Calculated properties

Mg4Rh5Ge (P4/mmm) | PBEsol | cell volume per atom: 14 Å3/atom
Ge2PtSe2Te2 (C2/m) | rVV10 | cell volume per atom: 26 Å3/atom
Ta2Ni3 (P4/nmm) | EAM (force field) (remark: doubtful: it relaxed to a cell whose proportions differ from the given one's by over 8%) | cell volume per atom: 13 Å3/atom
Hf2PtPb (P4/mmm) | LDA | cell volume per atom: 19 Å3/atom
CdZn₃Hg₂S₂Se₄ (P1, no. 1) | PBEsol (remark: doubtful: it relaxed to a cell whose proportions differ from the given one's by over 8%) | cell volume per atom: 24 Å3/atom
Zr5NbPt2 (P-4m2) | r2SCAN-L | cell volume per atom: 20 Å3/atom
SnMgCs₂S₄ (I4̄2m, no. 121) | GAM | cell volume per atom: 32 Å3/atom
PdRh₂Ti (P4/mmm, no. 123) | r2SCAN | cell volume per atom: 14 Å3/atom
Sr2PtI (P21/m) | r2SCAN | cell volume per atom: 33 Å3/atom
AgCdInS3 (Cm) | r2SCAN | cell volume per atom: 25 Å3/atom
Sc₆GeTe₃S₂ (C2, no. 5) | HSE06 | cell volume per atom: 22 Å3/atom
GeSb₃ (R3̄m, no. 166) | LDA | cell volume per atom: 27 Å3/atom